Simulation summary

When orthorhombic potassium metaniobate (+1.5% shear strain between [001] and [010]) is calculated with DFT-PBE, the E_strain is 0.124 meV per atom and the shear stress is 0.197 GPa. We ran DFT-PBE on brownmillerite Sr2In2O5 (Ima2) (+1.6% uniaxial strain along [100], other dimensions held) and found that its E_strain is 1.814 meV per atom and its uniaxial tensile stress (negative in compression) is 2.191 GPa. We ran GFN1-xTB (tight binding) on ordered Sn0.25Si0.25Ge0.5 (P3m1) (+1% biaxial strain in the (0001) plane) and found that its E_strain is 1.866 meV per atom and its direction-averaged in-plane stress σip (positive for tension) is 1.187 GPa. When Mg7V (I4/mmm) (+2.4% biaxial strain in the (110) plane, other dimensions held) is calculated with PET-OMat-S (machine-learned potential) (remark: doubtful), the E_strain is 6.949 meV per atom and the direction-averaged in-plane stress σip (positive for tension) is 1.834 GPa. When β-Mg2P2O7 (C2/m) (+1.6% biaxial strain in the (001) plane, other dimensions held) is calculated with MACE-MPA-0 (machine-learned potential), the E_strain is 4.356 meV per atom and the direction-averaged in-plane stress σip (positive for tension) is 3.825 GPa. When Mo4W3 (Fmmm) (+1.6% biaxial strain in the (001) plane) is calculated with CHGNet 0.3.0 (machine-learned potential), the E_strain is 6.310 meV per atom and the direction-averaged in-plane stress σip (positive for tension) is 3.889 GPa. When trigonal Se (P3221) (-1.6% biaxial strain in the (10-10) plane) is calculated with PET-OMat-S+D3(BJ) (machine-learned potential), the E_strain is 1.683 meV per atom and the direction-averaged in-plane stress σip (positive for tension) is -0.693 GPa. We ran MACE-MPA-0 (machine-learned potential) on B4CoIr10Mg4Ni (P4/m) (-2.4% biaxial strain in the (001) plane) and found that its E_strain is 16.20 meV per atom and its direction-averaged in-plane stress σip (positive for tension) is -8.450 GPa. When SeTeW (P6_3mc) (+0.75% biaxial strain in the (0001) plane) is calculated with r2SCAN+D3(BJ), the E_strain is 1.547 meV per atom and the direction-averaged in-plane stress σip (positive for tension) is 1.433 GPa. When Na2TaNbO6 (R3) (+1.5% biaxial strain in the (0001) plane, other dimensions held) is calculated with PET-OMat-S (machine-learned potential), the E_strain is 5.309 meV per atom and the direction-averaged in-plane stress σip (positive for tension) is 4.079 GPa. We ran rev-vdW-DF2 on Pt2S3Se3Sn (P3m1) (-0.75% uniaxial strain along [11-20]) and found that its E_strain is 0.486 meV per atom and its uniaxial tensile stress (negative in compression) is -0.965 GPa. When ordered Hf0.75Zr0.25O2 (P1) (+0.5% biaxial strain in the (001) plane) is calculated with DFT-PBEsol, the E_strain is 0.634 meV per atom and the direction-averaged in-plane stress σip (positive for tension) is 2.178 GPa. When Co3Ge2SiTi3 (P-62m) (-4.5% biaxial strain in the (0001) plane) is calculated with DFT-PBEsol (remark: doubtful), the E_strain is 52.79 meV per atom. When AsIn2N (P3m1) (-1.5% biaxial strain in the (10-10) plane, other dimensions held) is calculated with PET-OMAD-S (machine-learned potential), the E_strain is 5.407 meV per atom and the direction-averaged in-plane stress σip (positive for tension) is -2.783 GPa. When YNbO4 (I-4m2) (+1% uniaxial strain along [110]) is calculated with DFT-PBEsol, the E_strain is 0.469 meV per atom and the uniaxial tensile stress (negative in compression) is 1.085 GPa. When I10NiY6 (P-1) (+1.5% uniaxial strain along [001], other dimensions held) is calculated with PET-OMat-S (machine-learned potential), the E_strain is 0.833 meV per atom and the uniaxial tensile stress (negative in compression) is 0.427 GPa.